First-principles data

interstitial O near the a-HfO2/a-SiO2 interface, 2.2 Å into the amorphous SiO2 from interface 2, bonded to 1 O + 1 Si at charge 0, bonded to 1 Hf + 1 Si at charge -2 by TASK (remark: one site in one model; a metastable level in HSE06; includes a wider rearrangement of the stack; the defect moves or rebonds away from this site; not converged with the cell's size; the same calculation in HSE06 missed its lab check) -> 0/-1 trap level above the valence band edge of amorphous HfO2 0.77 eV, -1/-2 trap level above the valence band edge of amorphous HfO2 0.93 eV
an O vacancy near the interface of amorphous HfO2 on amorphous Al2O3, 4.1 Å into the amorphous HfO2 from interface 2, at a site bonded to 3 Hf by TASK (remark: one site in one model; the glass itself may hold the carrier; a lower structure may be missing; the same calculation in HSE06 missed its lab check) -> +2/+1 trap level above the valence band edge of amorphous HfO2 4.44 eV